DFT results

Crystal  Symmetry  Case  Method  Mean electron effective mass [electron masses]  measured
ZrGeSi2O8  C2, no. 5  (100) plane strained biaxially by -4.5%, remaining dimensions unchanged  GGA-PBEsol  0.65  -
Na5AlSe2S2  P21, no. 4  -  GGA-PBEsol  0.25  -
lonsdaleite (C)  -  -0.8% biaxial strain parallel to (0001)  RPBE  0.38  unstrained C (diamond, Fd-3m): electron mass = 0.386 m_e (single crystal, conductivity, time-resolved cyclotron resonance)
ordered In0.25Sc0.75N  P-6m2, no. 187  shear strain of +0.75% between the [11-20] and [0001] directions  GGA-PBE  0.25  -
Ba3ZrHf2O9  P4/mmm, no. 123  -  vdW-DF2  0.54  -
Sn3TeSSe4  Cm, no. 8  -  GGA-PBEsol  0.27  -
BaAl2HfO6  P4/mmm, no. 123  5 GPa  revTPSS  0.51  -
alpha-Si3N4  P31c  -  GGA-PBEsol  0.69  Si3N4 (amorphous): electron mass = 0.5 m_e (film, approximate value)